Simulation summary

crystal  space group  case  theory  result
Hf2AlN MAX phase  P63/mmc  -  PBEsol  bulk modulus 165 GPa
InGeS3  R-3  -  r2SCAN+rVV10  bulk modulus 37 GPa
Cu2InAlSeS3  P1  (10-1) surface  r2SCAN  surface energy 0.51 J/m²
NiAsO4  I41md  -  HSE06  free path beyond which half of the heat is carried at 300 K by the Boltzmann equation in HSE06 23.7 nm; share of the heat-carrying phonons' scattering that is by four-phonon collisions at 300 K by the Boltzmann equation in HSE06 10.5 %; rise in the lattice thermal conductivity in HSE06 at 300 K with one isotope of each element 1.14 %
Fe38O39  P-1  -  r2SCAN+U  volume 10.3 Å³ per atom
BaGa2As2(001) surface  P2/m  -  r2SCAN  surface energy 0.45 J/m²
InSbSe  Pnma  -  r2SCAN  volume 30.8 Å³ per atom
Mn5Co3  Cmmm  -  r2SCAN+rVV10  density 7.76 g/cm³; energy above competing phases 51 meV/atom; cohesive energy 4.21 eV/atom; states at Fermi level 0.25 per eV per atom
LiBa4Pb12  Im-3m  -  r2SCAN, with independent particles  film's extinction coefficient k at 365 nm 2.49; film's refractive index n at 365 nm 1.02
Sc12Ni6Si(111) surface  Im-3  -  r2SCAN  surface energy 1.43 J/m²
TaV2C  C2/m  -  r2SCAN  formation energy -0.34 eV per atom
Ni3O2(BO3)  Pbam  -  r2SCAN+U  formation energy -1.61 eV per atom